Simulation summary

* Li$_{2}$ClI [P4mm]: PBEsol0 calculated bandgap 6.38 eV
* CsKAgInCl$_{6}$ [P4$_{2}$/mmc]: HSE06@PBE calculated bandgap 1.42 eV
* Li$_{2}$NbOsO$_{6}$ [R$\bar{3}$]: PBE calculated bandgap 0.00 eV
* GeSSe [P3m1], -1% uniaxial strain along [11-20]: PBE+D3(BJ) calculated bandgap 0.00 eV
* TaNb [P4/nmm], -1% biaxial strain in the (001) plane: PBE calculated bandgap 0.00 eV
* tungsten disulfide, nanosheet, +1% biaxial strain in its plane: PBE+SOC calculated bandgap 1.42 eV
* stage-1 rubidium graphite, at 16 GPa: LAK calculated bandgap 0.00 eV [experimental value: RbC8 (Fddd) at ambient pressure: band gap 0 eV (a metal, no gap)]
* Ge$_{3}$Si$_{7}$ [R3m]: GFN1-xTB (tight binding) calculated bandgap 0.42 eV [experimental value: Si0.7Ge0.3 (alloy, amorphous): optical gap 1.55 eV (film, hydrogenated (a-Si1-xGex:H), glow discharge)]
* Nb2Se5 [C2/m]: PBE calculated bandgap 0.00 eV
* chromium(II) orthosilicate [Fddd], +3% uniaxial strain along [001], other dimensions held: PBE calculated bandgap 1.54 eV
* TaNb$_{3}$N$_{4}$ [Pmm2]: PBE calculated bandgap 0.42 eV
* InGaAl4N6 [Cm], ε_[100] = -2.25%, uniaxial: PBEsol calculated bandgap 2.39 eV
* TaMoS$_{2}$Te$_{2}$ [P$\bar{6}$m2]: SCAN calculated bandgap 0.00 eV
* Ti$_{3}$Ta$_{2}$Co$_{4}$Cu [P4mm], on the lattice of Ti3Ta2Ru4Cu: PBEsol calculated bandgap 0.00 eV
* SnSi$_{7}$ [P$\bar{4}$3m], +1.5% uniaxial strain along [110], other dimensions held: GW (G0W0 from PBE) calculated bandgap 0.60 eV
* Ni$_{5}$Ga$_{2}$Al$_{3}$ [P4/mmm]: PBEsol calculated bandgap 0.00 eV
* Ca$_{3}$BN$_{3}$ [P4/mmm]: PBE calculated bandgap 0.58 eV
* La$_{2}$ScTiO$_{6}$ [P4/mmm], at 8 GPa: LAK calculated bandgap 0.00 eV
* Cr$_{2}$SbTe [P$\bar{6}$m2], +1.2% biaxial strain in the (0001) plane: AM05 calculated bandgap 0.00 eV
* CuZnO$_{2}$ [Cm], at 12 GPa: HSE06 calculated bandgap 0.00 eV
* Ti$_{8}$Mo$_{4}$CN$_{3}$ [P$\bar{3}$m1], at 12 GPa: r2SCAN+SOC calculated bandgap 0.00 eV
* GaAlAsSb [P3m1]: HSE06@PBE calculated bandgap 0.74 eV
* GeTiO$_{4}$ [P$\bar{6}$m2]: LAK calculated bandgap 4.65 eV
* rhombohedral perovskite BiAlO$_{3}$, -3% biaxial strain in the (0001) plane: HSE06@PBE calculated bandgap 3.98 eV
* WMo [Cmmm], +1.6% biaxial strain in the (100) plane: LDA calculated bandgap 0.00 eV
* ScInN$_{2}$ [R$\bar{3}$m], -1% biaxial strain in the (0001) plane: LAK calculated bandgap 2.37 eV
* MnFe$_{2}$Co [Pmmm], -1.5% uniaxial strain along [100]: PBE calculated bandgap 0.00 eV
* MgHgZnTe$_{3}$ [Imm2], +2% uniaxial strain along [010]: PBEsol+U calculated bandgap 0.70 eV
* CsNaPb2I6 [P4/mmm]: PBEsol calculated bandgap 1.21 eV
* boron arsenide, nanosheet: HSE06@PBE calculated bandgap 1.20 eV
* KCaCO3F [P-6m2]: PBE calculated bandgap 4.35 eV
* hafnium titanate [C2/m], +3% biaxial strain in the (010) plane: r2SCAN+D3(BJ)-ATM calculated bandgap 3.12 eV [experimental value: HfTiO4 (orthorhombic, Pbcn): optical gap 3.42 eV (film, annealed, indirect allowed transition, XPS Hf:Ti 0.38:0.62, optical absorption)]